First-principles data

Within r2SCAN+rVV10, the etch step (*N)2(*NH)Hf(NH2) + HF(g) + H2O(g) → (*N)2(*NH)HfF + H2O(g) + NH3(g) (HF replacing NH2, with H2O as the proton's relay; Hf in place of the reacting Si atom; the site also has a dative bond to *NH) on β-Si$_{3}$N$_{4}$(0001) with surface group densities of 6.0 nm⁻² for NH$_{2}$ and 6.0 nm⁻² for NH (1.50 nm² slab model) (remark: the saddle covers only a later part of the step; the saddle may be that of another motion; so low a frequency is only rough) is found to have a ν$_{imag}$(TS) (lower bound) of 71 cm⁻¹.